Calculated properties

1. Ba₅AuZn₄ (P4/mmm, no. 123): r2SCAN meta-GGA CIELAB lightness 79, CIELAB a* -5, b* coordinate in CIELAB colour space -5, chroma (C*ab) 7
2. Ca₃Mg₃Zn₈ (Immm, no. 71): r2SCAN meta-GGA real dielectric function ε1(633 nm) -19, imaginary relative permittivity (2nk) at 633 nm 16
3. Pd₂CuAl (P4/mmm, no. 123): r2SCAN meta-GGA unscreened Drude plasma energy 6.10 eV, smallest principal value of unscreened ħω_p 4.85 eV, energy of the lowest plasmon mode 15.02 eV, plasmonic quality factor −ε1/ε2 at 633 nm 0.55, solar absorptivity of the opaque material 33 %, light transmittance τv of a 10 nm layer 32 %
4. Sc2Rh3In2 (R-3m): r2SCAN meta-GGA elastic constant C11 192 GPa, elastic constant C12 96.5 GPa, elastic constant C13 89.7 GPa, elastic constant C33 204 GPa, elastic constant C44 36.7 GPa, elastic constant C14 11.5 GPa
5. LaAu₂Al₃ (P6/mmm, no. 191): r2SCAN meta-GGA atomic volume 20 Å³/atom
6. Rb₄AuSb (C2/c, no. 15): r2SCAN meta-GGA dNN(Au–Au) 3.37 Å, shortest Rb–Au bond length 3.50 Å, shortest Rb–Sb bond length 3.69 Å
7. Sc₄AuGa₃ (P4/mmm, no. 123): r2SCAN meta-GGA ⟨q_Bader⟩(Sc) 1.46 e, ⟨q_Bader⟩(Au) -1.73 e, ⟨q_Bader⟩(Ga) -1.37 e
8. BaNi12P6 (R-3m): r2SCAN meta-GGA plasma energy 2.24 eV, root-mean-square Fermi velocity 1.93 ×10⁵ m/s, ρ0λ product 21.3 ×10⁻¹⁶ Ω m², minimum plasma energy ħω_p 2.13 eV, largest intraband plasma frequency 2.30 eV, electrical resistivity times electron mean free path (ρ·λ) for transport along the best axis 20.5 ×10⁻¹⁶ Ω m²
9. C₁₆H₁₂CdN₆S₄ (P2₁/c, no. 14): r2SCAN+rVV10 energy above the convex hull 239 meV per atom, crystal binding energy relative to isolated atoms 4.94 eV/atom, ρ 1.82 g/cc
10. MgZnS2 (R3m): r2SCAN meta-GGA CBM effective mass 0.23 m_0
11. Tl₂AgVBr₆ (P-1, no. 2): r2SCAN+U+rVV10 electron effective mass m* along a direction tilted 19° from the reciprocal axis a* 9.1 m_0, electron effective mass along a direction 5° from [011] 23 m_0
12. Cs₂RbHfOF₅ (I4mm, no. 107): r2SCAN meta-GGA electron DOS effective mass 0.48 m_0, 300 K effective density of conduction-band states NC 8.3e+18 cm^-3, splitting between the lowest and second-lowest conduction bands 0.86 eV, effective mass (holes) 6.1 m_0, effective hole mass for density of states calculations 20 m_0, valence band effective density of states Nv at 300 K 2.3e+21 cm^-3
13. MoIr5 (P-62m), 193Ir Mössbauer spectrum: r2SCAN meta-GGA mean isomer shift δ with respect to metallic iridium 0.26 mm/s
14. CaSmCuO3Cl (P4/nmm): r2SCAN shifted to the HSE06 gap (remark: 4f levels left out) direct absorption edge (α = 1 μm⁻¹) 3.58 eV, calculated absorption onset relative to the band gap 0.83 eV, direct absorption edge (α = 10 μm⁻¹) 3.58 eV, direct-transition absorption coefficient α(589 nm) 0.00 per μm, limiting efficiency of a 0.5-micrometre-thick solar cell based on the direct absorption spectrum 0.7 %
15. MgMn4O8 (R-3m): r2SCAN+U shifted to the HSE06 gap refractive index perpendicular to the c axis at 589 nm 2.75, refractive index for 589 nm light polarised parallel to the c-axis 2.11
16. Tl₂NdSmS₄ (P2/m, no. 10): r2SCAN+rVV10 shortest Sm–S bond length 2.81 Å, shortest Nd–S bond length 2.84 Å, shortest Tl–S bond length 3.21 Å